RPBE predicts that the asymmetric 80° (-8 5 3 1)/(1 3 -4 -11) grain boundary in hcp Ru (remark: not checked against measurements) has a grain-boundary energy γ_GB of 1.6 J/m2.

optB86b-vdW on r²SCAN geometries predicts that Zn diffusion via vacancies in MoSi2 (I4/mmm, no. 139) (substitutional on the Si site, paired with V_Si) (remark: not checked against measurements; may not be converged with the cell's size) has a vacancy–solute binding energy, positive for attraction of -0.40 eV.

transition-state theory on optB88-vdW//r²SCAN+rVV10 predicts that the reaction Ru(EtCp)2 → C14H17Ru* + H* (by C-H scission; Ru(EtCp)2 = bis(ethylcyclopentadienyl)ruthenium) at a full inhibitor layer of acetic acid (bound by AcOH + OH* → C2H3O2* + H2O; 5.6 per nm²) on Cu2O(100) with 5.6 bridging OH/nm² (model of native copper oxide) (1.43 nm² slab cell, gas phase at 10 Pa) (remark: not checked against measurements; a higher saddle may lie on the way; other bonds change too; the product can fall back, so it assumes a further step that takes 1 s; with estimated vibrations) has a log10(net TOF / s⁻¹) at 150 °C, without competing reactions of -32.5, a log10(net TOF / s⁻¹) at 250 °C, without competing reactions of -28.9 and a log10(net TOF / s⁻¹) at 350 °C, without competing reactions of -26.5.

HSE06 on r²SCAN geometries predicts that an H atom (neighbours Ga at 1.55 Å (which has 3 O); nearest O at 2.52 and 2.55 Å) at an O vacancy holding one H (charge -1; as H on metal; the missing O was bonded to 1 In and 2 Ga; nearest metals Ga at 1.7 Å, Ga at 1.9 Å, In at 2.0 Å, In at 3.2 Å and Ga at 3.2 Å) in non-crystalline In-Ga oxide of metal composition In:Ga = 3:1 (remark: such values missed their lab check, which had only other elements; a learned potential made the glass; it may ionize in a larger cell; metals trap two of the electrons, and in HSE06 such forms are almost never as stable as charge +1) has a NQCC C_Q for ²H of 0.077 MHz and an EFG asymmetry parameter η of 0.05.

rev-vdW-DF2//r²SCAN+rVV10 gives trimethylaluminium adsorbed on a full inhibitor layer of aniline (bound by aniline → C6H6N* + ½ H2; 2.0 per nm²) on clean W(110) (A = 1.48 nm² per cell) (remark: not checked against measurements) an energy change on adsorption of the intact molecule (negative if bound) of -1.18 eV.

r2SCAN gives V_O in amorphous In-Ga-Zn-O (In:Ga:Zn = 1:3:2 at. ratio) (mean over sites, E_F = E_c, versus ½O2) (remark: a learned potential made the glass; not checked against measurements) an E^f (q = +2) of 3.89 eV and an E^f (q = 0) of 3.81 eV.

r²SCAN on r²SCAN+rVV10 geometries gives a C atom (in C4H14HfN3; bonded to 3 H and N; one of 4 alike) of the adsorbed product of the step N-Hf(NMe2)3* + NH3 → N-Hf(NH2)(NMe2)2* + HNMe2 (earlier: Hf(NMe2)4 binds at N-H and loses NMe2 as HNMe2) on β-Si3N4 (0001) with surface densities of 6.0 nm⁻² for NH2 and 6.0 nm⁻² for NH (surface concentration Γ = 0.67 nm⁻²) (remark: the product may have lower forms) a ground-state QTAIM charge of C of 0.43 e, a C Bader charge (core-hole state, incl. hole charge) of -0.73 e, a Bader electron gain ΔN of the adsorbate in response to core ionization (overestimates the transferred charge) of 0.14 and a spread of initial-state C 1s binding-energy shifts over like sites (maximum minus minimum) of 0.28 eV.

r²SCAN+rVV10//rev-vdW-DF2 predicts that the reaction Rh(acac)(CO)2(g) + 2 SiH2Cl2(g) → RhSi(s) + CH3CCH(g) + SiCl2(g) + CH2CO(g) + 2 CO(g) + 1/2 H2(g) + 2 HCl(g) + H2O(g) (acac: acetylacetonate) (remark: this method missed its lab check, putting depositions too far uphill) has a ΔE_el for the reaction of 6.30 eV, a free energy change of the reaction at 200 °C, 1 bar of each gas of 2.05 eV, a free energy change of the reaction at 300 °C, 1 bar of each gas of 1.24 eV and a free energy change of the reaction at 400 °C, 1 bar of each gas of 0.44 eV.